DFT results

r2SCAN gives La2Pd4Zn3Sn in P-4m2 a 5d-projected local density of states at the Fermi level per eV per lanthanum atom of 1.04, a 4f-projected local density of states at the Fermi level per eV per lanthanum atom of 0.10, a 4d-projected local density of states at the Fermi level per eV per palladium atom of 0.21, a 3d-projected local density of states at the Fermi level per eV per zinc atom of 0.010, a 5s-projected local density of states at the Fermi level per eV per tin atom of 0.019 and a 5p-projected local density of states at the Fermi level per eV per tin atom of 0.70.
r2SCAN predicts that HfNb<sub>2</sub>Mo<sub>2</sub> in Cmcm, No. 63 has a 5d-projected local density of states at the Fermi level per eV per hafnium atom of 0.88, a 4d-projected local density of states at the Fermi level per eV per niobium atom of 0.80 and a 4d-projected local density of states at the Fermi level per eV per molybdenum atom of 1.09.
r2SCAN gives Zr<sub>3</sub>Cu<sub>2</sub>Al in P4/mmm, No. 123 a 4d-projected local density of states at the Fermi level per eV per zirconium atom of 0.96, a 3d-projected local density of states at the Fermi level per eV per copper atom of 0.12 and a 3p-projected local density of states at the Fermi level per eV per aluminum atom of 0.11.
r2SCAN gives Ca<sub>3</sub>Ni<sub>2</sub>Si<sub>2</sub> in Pbcm, No. 57 a 3d-projected local density of states at the Fermi level per eV per calcium atom of 0.22, a 3d-projected local density of states at the Fermi level per eV per nickel atom of 0.40 and a 3p-projected local density of states at the Fermi level per eV per silicon atom of 0.38.
r2SCAN gives CaRh<sub>2</sub>Zn<sub>9</sub> in I4<sub>1</sub>/amd, No. 141 a 3d-projected local density of states at the Fermi level per eV per calcium atom of 0.48, a 4d-projected local density of states at the Fermi level per eV per rhodium atom of 0.55 and a 3d-projected local density of states at the Fermi level per eV per zinc atom of 0.010.
r2SCAN gives CaPd<sub>4</sub>Sn<sub>12</sub> in Im-3, No. 204 a 3d-projected local density of states at the Fermi level per eV per calcium atom of 0.27, a 4d-projected local density of states at the Fermi level per eV per palladium atom of 0.099, a 5s-projected local density of states at the Fermi level per eV per tin atom of 0.047 and a 5p-projected local density of states at the Fermi level per eV per tin atom of 0.50.
r2SCAN predicts that La<sub>4</sub>MgGe<sub>2</sub> in Cc, No. 9 has a 5d-projected local density of states at the Fermi level per eV per lanthanum atom of 1.01, a 4f-projected local density of states at the Fermi level per eV per lanthanum atom of 0.080, a 4s-projected local density of states at the Fermi level per eV per germanium atom of 0.019 and a 4p-projected local density of states at the Fermi level per eV per germanium atom of 0.18.
r2SCAN gives La<sub>5</sub>Sc<sub>2</sub>Mg in I4mm, No. 107 a 5d-projected local density of states at the Fermi level per eV per lanthanum atom of 0.78, a 4f-projected local density of states at the Fermi level per eV per lanthanum atom of 0.10 and a 3d-projected local density of states at the Fermi level per eV per scandium atom of 1.02.